Computed values

- hexagonal close-packed Pb, started as C2/m: BEEF-vdW N(E) within ~0.2 eV of EF 0.608 states/eV per atom, average electron speed at the Fermi level 10.59 10⁵ m/s
- BaRh3B2 (space group P6/mmm), -1% biaxial strain in the (0001) plane: PBEsol N(E) within ~0.2 eV of EF 0.337 states/eV per atom, energy relative to the unstrained structure 3.485 meV/atom, mean in-plane stress (negative in compression) -4.047 GPa
- Ga2AlPSb2 (space group P3m1), -2% biaxial strain in the (10-10) plane: WC N(E) within ~0.2 eV of EF 0.039 states/eV per atom
- Sr2Au3Ge (space group R-3m), +0.75% biaxial strain in the (0001) plane: HISS N(E) within ~0.2 eV of EF 0.403 states/eV per atom, energy relative to the unstrained structure 0.642 meV/atom, mean in-plane stress (negative in compression) 0.645 GPa
- PtPdAgAl (space group P4mm): HSE06 N(E) within ~0.2 eV of EF 0.212 states/eV per atom, average electron speed at the Fermi level 11.89 10⁵ m/s
- InZn (space group Fd-3m): HSE06 N(E) within ~0.2 eV of EF 0.312 states/eV per atom
- RuRh3 (space group P-6m2): HISS N(E) within ~0.2 eV of EF 1.030 states/eV per atom, average electron speed at the Fermi level 5.204 10⁵ m/s
- Ni2Al2Ge (space group P-3m1): r2SCAN N(E) within ~0.2 eV of EF 0.248 states/eV per atom
- YCu4Ga (space group Cmmm): LDA (VWN) N(E) within ~0.2 eV of EF 0.476 states/eV per atom
- GeSe2 (space group P63mc): LDA (remark: doubtful: it relaxed to a cell whose proportions differ from the given one's by over 8%) N(E) within ~0.2 eV of EF 0.277 states/eV per atom
- AuCu6Zn (space group P4/mmm): optB88-vdW N(E) within ~0.2 eV of EF 0.259 states/eV per atom
- Pd2AuIn3 (space group P-3m1): r2SCAN N(E) within ~0.2 eV of EF 0.263 states/eV per atom